At the DD-PBE0 on HSE06 geometries level, an iron substitutional on zirconium in m-zirconium dioxide (charge +1, spin 5/2, about C1 symmetry, nucleus: Zr with 7 O at 2.04 to 2.29 Å, 3.15 Å from the atom with the most spin) (remark: hardly checked against measurements for such a metal; the isotropic part lacks core polarization) shows an axial hyperfine parameter b of ⁹¹Zr (defined by A∥ = a + 2b) of -0.53 MHz.